Calculated properties

Calculations on Na2Pb3NpSe6 in C2/m with r²SCAN+rVV10 yield an electrons per atom (filled shells, Se 4p) of 4.7 and a band centre from the valence band top (filled shells, Se 4p) of -2.04 eV. With r2SCAN meta-GGA, we obtain for Ca2Pt3CuSn4 in P-4m2 an electrons per atom (filled shells, Pt 5d) of 9.1, a band centre from the Fermi level (filled shells, Pt 5d) of -3.62 eV, an electrons per atom (filled shells, Cu 3d) of 9.8, a band centre from the Fermi level (filled shells, Cu 3d) of -3.13 eV, an electrons per atom (filled shells, Sn 5s) of 1.5 and a band centre from the Fermi level (filled shells, Sn 5s) of -7.85 eV.